{"compound": "zincblende CuCl", "observed": "band gap = 3.4 eV (direct)", "method": "DFT-PBEsol", "theoretical minimum direct energy gap [eV]": 0.525}
{"compound": "Ga1 In1 S3", "space_group": "Cm", "method": "DFT-PBE", "E_form [eV per atom]": -0.60}
{"compound": "Ta3Nb2C5", "space_group": "C2/m", "system": "neutral C vacancy (site 2 of 3), 30-atom cell, from the pure elements", "method": "DFT-r2SCAN", "remark": "doubtful: it includes the strain energy of another functional's geometry", "formation energy E_f [eV]": 0.50}
{"compound": "Al1 N1", "space_group": "P-6m2", "system": "sheet, thickness of 4 layers", "observed": "Al1 N1 (P63mc): ionisation energy = 9.5 eV (air-exposed epitaxial film, unchanged after sputter and anneal, synchrotron ARUPS)", "method": "rVV10", "remark": "doubtful", "ionization potential (IP) [eV]": 5.66}
{"compound": "TiNbSi2", "space_group": "Cmmm", "system": "(010) surface, 6.7 Å film", "method": "WC", "density of states within about 0.2 eV of the Fermi energy [states/eV per atom]": 0.816}
{"compound": "Ba1 Te4 Th1", "space_group": "C2/m", "method": "MACE-MPA-0 (machine-learned potential)", "B_0 [GPa]": 36}
{"compound": "PdNiSi2", "space_group": "Pmn21", "method": "DFT-PBEsol", "E_form [eV per atom]": -0.56}
{"compound": "Pd1 Se2", "space_group": "Pbca", "system": "V_Se×, 24-atom simulation cell", "method": "r2SCAN+rVV10", "density of states within about 0.4 eV of the Fermi energy [states/eV per atom]": 0.570}
{"compound": "CaMg2I6", "space_group": "C2/m", "system": "sheet, 1 layer", "method": "PBE+D3(BJ)", "ionization potential (IP) [eV]": 6.41}
{"compound": "Al9In3S14", "space_group": "Pm", "method": "PET-OMat-S (machine-learned potential)", "volume per atom [Å³ per atom]": 20.5}
{"compound": "anatase-type ZrO2(110) surface", "system": "7.1 Å slab", "method": "DFT-HSE06", "ionization potential (IP) [eV]": 6.96}
{"compound": "c-Si", "system": "V_Si×, 32-atom supercell, referenced to the pure elements", "observed": "Si (Fd-3m): vacancy formation energy = 3.85 eV (neutral vacancy)", "method": "DFT-PBEsol", "formation energy E_f [eV]": 3.72}